Calculated properties

- Na<sub>2</sub>LiO<sub>3</sub> (Cm): MACE-MPA-0 (machine-learned potential) (remark: doubtful: the cell and its end members may not have kept one structure) energy of mixing ΔE<sub>mix</sub> (reference states: LiO and NaO, both in space group C2/m) 12.03 meV per atom